Computed values

In the lab, CoAl (Pm-3m) shows a band gap of 0 eV (metallic, no gap).
Task: estimate the DFT-r2SCAN result for monoclinic cobalt aluminide (space group C2/m) (FM spin arrangement).
Answer: theoretical band gap 0.00 eV